Calculated properties

r2SCAN run on Zn2Pd4MgGe in P4/mmm finished: volume-normalized absorption cross section of a small nanosphere in water (400–700 nm) = 31 μm²/μm³, volume-normalized absorption cross section of a small nanosphere in water (700–1350 nm) = 3.4 μm²/μm³
r2SCAN+U run on BaMo2(PO4)3 in R-3c finished: volume-normalized absorption cross section of a small nanosphere in water (400–700 nm) = 2.4 μm²/μm³, volume-normalized absorption cross section of a small nanosphere in water (700–1350 nm) = 1.5 μm²/μm³
r2SCAN run on Ga2CaBa in Cmcm finished: volume-normalized absorption cross section of a small nanosphere in water (400–700 nm) = 23 μm²/μm³, volume-normalized absorption cross section of a small nanosphere in water (700–1350 nm) = 8.0 μm²/μm³
r2SCAN run on Eu2O2Te in I4/mmm finished: volume-normalized absorption cross section of a small nanosphere in water (400–700 nm) = 3.6 μm²/μm³, volume-normalized absorption cross section of a small nanosphere in water (700–1350 nm) = 25 μm²/μm³
r2SCAN run on TiVGa2 in P4/mmm finished: volume-normalized absorption cross section of a small nanosphere in water (400–700 nm) = 14 μm²/μm³, volume-normalized absorption cross section of a small nanosphere in water (700–1350 nm) = 5.7 μm²/μm³
r2SCAN run on SnAlTi2 in P4/mmm finished: volume-normalized absorption cross section of a small nanosphere in water (400–700 nm) = 16 μm²/μm³, volume-normalized absorption cross section of a small nanosphere in water (700–1350 nm) = 6.9 μm²/μm³
r2SCAN run on RhMgP in Pnma finished: volume-normalized absorption cross section of a small nanosphere in water (400–700 nm) = 18 μm²/μm³, volume-normalized absorption cross section of a small nanosphere in water (700–1350 nm) = 6.3 μm²/μm³
r2SCAN run on Pd7HfAs2 in I4/mmm finished: volume-normalized absorption cross section of a small nanosphere in water (400–700 nm) = 14 μm²/μm³, volume-normalized absorption cross section of a small nanosphere in water (700–1350 nm) = 4.6 μm²/μm³